First-principles data

crystal  symmetry  functional  remark  net magnetization [Bohr magnetons per atom]
Ta4TeS7  P63mc  r2SCAN+rVV10  -  0.00
Ir6In3SbS4  P2/m  HSE06  -  0.00
CaNiAs  Pnma  r2SCAN  -  0.00
Cs2GaAlSe4  C2/c  r2SCAN  -  0.00
Ti4N5  I4/m  r2SCAN  -  0.00
LiTaW3S8  P63/mmc  r2SCAN  -  0.00
WCoRu2  Cmcm  r2SCAN  -  0.00
Ti5AlSn3  P63/mcm  r2SCAN  -  0.00
Ca4Mg5V6O24  I4122  HSE06  -  0.00
NaSr6O6(O2)  P21/c  r2SCAN  the magnetic order is undecided  0.07
CeBiHf6Si8O32  I-42m  r2SCAN  the magnetic order is undecided  0.02
RbAgGeF6  F-43m  HSE06  -  0.00
MnW17S36  Amm2  r2SCAN+rVV10  the magnetic order is undecided  0.02
LaMo6Te8  R-3  r2SCAN  -  0.00
MgCdSn2As4  I-4  r2SCAN  -  0.00
K2MgSiTe4  I-42m  r2SCAN  -  0.00